Ti7TaN8 (space group Fm-3m) by DFT-r2SCAN => lightness (L*) 92, a* (CIELAB colour) -5, yellowness (b*) 33, CIELAB chroma 34
In2CrF5 (space group C2/m) by r2SCAN+U+rVV10 => electron effective mass along c 0.52 mₑ, electron effective mass perpendicular to the bc plane 10 mₑ, electron mass parallel to the b-axis 11 mₑ
SrCaZn4 (space group Imm2) by DFT-r2SCAN => ħω_p 4.04 eV, v_F,rms 5.28 ×10⁵ m/s, product of resistivity and mean free path 17.9 ×10⁻¹⁶ Ω m², minimum unscreened plasma frequency 3.66 eV, largest principal plasma frequency 4.41 eV, best-axis ρλ 16.9 ×10⁻¹⁶ Ω m²
ThP2 (space group Pnma) by DFT-r2SCAN => lightness (L*) 75, a* (CIELAB colour) 0.00, yellowness (b*) -4, CIELAB chroma 4
FrBa2Cr2F11 (space group I4/mmm) by r2SCAN+U => hull distance 0.0 meV/atom, density 4.82 g cm⁻³, DFT+SOC formation energy -3.547 eV/atom
Ti2VIr (space group Fm-3m) by DFT-r2SCAN => E_form -0.67 eV/atom
SrCa3Rh (space group Pm) by DFT-r2SCAN => B_0 22 GPa
ScHf2Zr3N6 (space group C2/m) by DFT-r2SCAN => elastic constant C44 194 GPa, elastic constant C55 192 GPa, elastic constant C66 167 GPa, elastic constant C15 -34.6 GPa, elastic constant C25 37.2 GPa, elastic constant C35 -1.5 GPa
Ag2SnTe3 (space group Cc) by r2SCAN+rVV10 => elastic constant C44 10.9 GPa, elastic constant C55 9.8 GPa, elastic constant C66 13.7 GPa, elastic constant C15 6.7 GPa, elastic constant C25 -4.6 GPa, elastic constant C35 -0.1 GPa
Pd3Zn5 (space group Fmmm) by DFT-r2SCAN => ⟨V_Bader⟩(Pd) 17.0 Å³, ⟨V_Bader⟩(Zn) 12.1 Å³
CoTeS (space group P3m1) by r2SCAN+rVV10 => ε′(633 nm) 5.7, dielectric loss factor ε″ at 633 nm wavelength 19
CrPt8Zn2 (space group C2/m) by DFT-r2SCAN => magnetic moment per atom 0.00 μ_B/atom
DyCo4B4 (space group P42/nmc) by DFT-r2SCAN => elastic constant C11 429 GPa, elastic constant C12 161 GPa, elastic constant C13 117 GPa, elastic constant C33 486 GPa, elastic constant C44 78.5 GPa, elastic constant C66 152 GPa
Rb2NaAlH6 (space group Fm-3m) by DFT-r2SCAN => highest ν_NQR(H) 0.030 MHz
CsMnCr2O8 (space group P-1) by r2SCAN+U => m_h* along [110] 5.3 mₑ, m_h* along [1−10] 24 mₑ
La2Y2Pt3 (space group I213) by DFT-r2SCAN => N(E_F) 0.79 per eV per atom
K3Cu2MgF9 (space group P4/mmm) by DFT-HSE06 => calculated min. direct gap 3.35 eV
Mg2Al2Se4S (space group P-3m1) by r2SCAN+rVV10 => ⟨V_Bader⟩(Mg) 5.8 Å³, ⟨V_Bader⟩(Al) 6.4 Å³, ⟨V_Bader⟩(Se) 36.7 Å³, ⟨V_Bader⟩(S) 31.0 Å³
KYGe2Br8 (space group P-1) by DFT-HSE06 => calculated energy gap 3.80 eV
Au4In3Ga (space group P2/c) by DFT-r2SCAN => average volume per atom 20.9 Å^3/atom
CsTl2InCl4 (space group P2/m) by r2SCAN+rVV10 => E_form -1.38 eV/atom
Rh3PtGe4 (space group Pm) by DFT-r2SCAN => Rh 4d orbital occupancy per atom 8.4, mean energy of the filled rhodium 4d states measured from the Fermi level -2.75 eV, Pt 5d orbital occupancy per atom 8.9, mean energy of the filled platinum 5d states measured from the Fermi level -3.92 eV, Ge 4s orbital occupancy per atom 1.4, mean energy of the filled germanium 4s states measured from the Fermi level -9.05 eV
Sc4NS3 (space group Cmmm) by DFT-r2SCAN => G-modulus 82.4 GPa, Young's modulus 201 GPa, Poisson ratio 0.22, density 3.73 g cm⁻³, hydrostatic bulk modulus 119 GPa, Ranganathan–Ostoja-Starzewski anisotropy index 0.25
Y4GaSe3 (space group Pm-3m) by DFT-r2SCAN => mean energy of the filled selenium 4p states measured from the Fermi level -4.92 eV
K2SrPuF8 (space group I-4m2) by DFT-r2SCAN => E_form -3.75 eV/atom
TaNb6Mo2 (space group C2/m) by DFT-r2SCAN => E_form -0.07 eV/atom
CsBiPdF6 (space group Cm) by DFT-r2SCAN => electron DOS effective mass 1.9 mₑ, effective density of states in the conduction band at 300 K 6.7e+19 per cm³, gap to the next-higher conduction band 2.38 eV, hole mass 3.6 mₑ, valence band DOS mass 3.4 mₑ, effective density of states for holes at T = 300 K 1.6e+20 per cm³
LaCuAl6 (space group P4/mmm) by DFT-r2SCAN => average Bader charge of La 1.34 e, average Bader charge of Cu -2.20 e, average Bader charge of Al 0.24 e
CoSbTe (space group P2/m) by DFT-r2SCAN => cobalt 3d density of states at the Fermi energy per eV per cobalt atom 0.28, antimony 5s density of states at the Fermi energy per eV per antimony atom 0.014, antimony 5p density of states at the Fermi energy per eV per antimony atom 0.17, tellurium 5s density of states at the Fermi energy per eV per tellurium atom 0.023, tellurium 5p density of states at the Fermi energy per eV per tellurium atom 0.15
HgSiTe3 (space group C2/m) by r2SCAN+rVV10 => average Bader charge of Hg 0.19 e, average Bader charge of Si 0.88 e, average Bader charge of Te -0.36 e
Sc8C3NS3 (space group R-3m) by DFT-r2SCAN => ε_2 at 0.5 eV excluding the intraband (Drude) term 25, ε_2 at 0.75 eV excluding the intraband (Drude) term 9.8, ε_2 at 1 eV excluding the intraband (Drude) term 5.2, ε_2 at 1.25 eV excluding the intraband (Drude) term 3.1, ε_2 at 1.5 eV excluding the intraband (Drude) term 3.7, ε_2 at 2 eV excluding the intraband (Drude) term 6.5
Ce3CI5 (space group P-1) by r2SCAN+U (remark: One compound that might be among its lowest competing phases, Ce10C4I15 (structure by analogy, space group P-1, with 29 atoms in its primitive cell), went uncalculated, so the energy above the hull may be too low) => hull distance 0.0 meV/atom